{"compound": "Mg4GeSn", "space_group": "R-3m", "method": "DFT-LDA", "volume [Å³/atom]": 22.7}
{"compound": "Ru2PtPd", "space_group": "P4/mmm", "method": "SevenNet-0 (machine-learned potential)", "remark": "without LO-TO splitting", "highest zone-center phonon [cm-1]": 167}